First-principles data

At the DFT-r2SCAN level, Ti5WRe4 (space group P4/mmm) (at 4 GPa) shows an elastic constant C33 of 326.9 GPa, an elastic constant C44 of 60.44 GPa, a Poisson's ratio (Hill average) of 0.377, a longitudinal speed of sound in a polycrystal of 5.055 km/s, a transverse speed of sound in a polycrystal of 2.246 km/s and an elastic Debye temperature of 306.9 K.
According to DFT-PBEsol, KTaO2 (space group No. 194) has an elastic constant C33 of 299.2 GPa, an elastic constant C44 of 77.12 GPa, a Poisson's ratio (Hill average) of 0.235, a longitudinal speed of sound in a polycrystal of 5.929 km/s, a transverse speed of sound in a polycrystal of 3.489 km/s and an elastic Debye temperature of 498.1 K.
At the r2SCAN+rVV10 level, Hf2NbS5Te (space group No. 156) shows an elastic constant C33 of 40.83 GPa, an elastic constant C44 of 11.97 GPa and a Poisson's ratio (Hill average) of 0.224.
At the DFT-PBEsol level, CaIn2Sb (space group No. 123) shows an elastic constant C33 of 54.99 GPa, an elastic constant C44 of 13.96 GPa, a Poisson's ratio (Hill average) of 0.351, a longitudinal speed of sound in a polycrystal of 3.126 km/s, a transverse speed of sound in a polycrystal of 1.497 km/s and an elastic Debye temperature of 169.4 K.
According to DFT-HSE06, Co2TiSi2 (space group I4/mmm) has an elastic constant C33 of 381.0 GPa, an elastic constant C44 of 97.69 GPa, a Poisson's ratio (Hill average) of 0.274, a longitudinal speed of sound in a polycrystal of 7.676 km/s, a transverse speed of sound in a polycrystal of 4.283 km/s and an elastic Debye temperature of 614.0 K.
At the DFT-PBEsol level, La6InGa2 (space group No. 189) shows an elastic constant C33 of 61.68 GPa, an elastic constant C44 of 22.80 GPa, a Poisson's ratio (Hill average) of 0.344, a longitudinal speed of sound in a polycrystal of 3.195 km/s, a transverse speed of sound in a polycrystal of 1.558 km/s and an elastic Debye temperature of 168.2 K.
At the r2SCAN+rVV10 level, CdNi2Br6 (space group No. 162) shows an elastic constant C33 of 26.09 GPa, an elastic constant C44 of 4.76 GPa, a largest spin moment on one atom of 1.545 μB and a Poisson's ratio (Hill average) of 0.290.
At the DFT-r2SCAN level, Y4AuHg (space group No. 123) shows an elastic constant C33 of 75.91 GPa, an elastic constant C44 of 35.07 GPa, a Poisson's ratio (Hill average) of 0.305, a longitudinal speed of sound in a polycrystal of 3.517 km/s, a transverse speed of sound in a polycrystal of 1.864 km/s and an elastic Debye temperature of 204.8 K.
At the BEEF-vdW level, SnSb4Se7 (space group No. 164) shows an elastic constant C33 of 9.91 GPa, an elastic constant C44 of 5.74 GPa and a Poisson's ratio (Hill average) of 0.213.
According to DFT-r2SCAN, FrKNaAs (space group P-3m1) has an elastic constant C33 of 5.83 GPa, an elastic constant C44 of 5.59 GPa, a Poisson's ratio (Hill average) of 0.194, a longitudinal speed of sound in a polycrystal of 2.126 km/s, a transverse speed of sound in a polycrystal of 1.309 km/s and an elastic Debye temperature of 126.2 K.
At the DFT-PBEsol level, Ta3Al (space group P4/mmm) shows an elastic constant C33 of 304.9 GPa, an elastic constant C44 of 88.09 GPa, a Poisson's ratio (Hill average) of 0.319, a longitudinal speed of sound in a polycrystal of 4.583 km/s, a transverse speed of sound in a polycrystal of 2.365 km/s and an elastic Debye temperature of 306.2 K.
According to r2SCAN+D3(BJ), ordered MoS0.5Se1.5 (space group No. 156) has an elastic constant C33 of 54.81 GPa, an elastic constant C44 of 17.41 GPa and a Poisson's ratio (Hill average) of 0.217.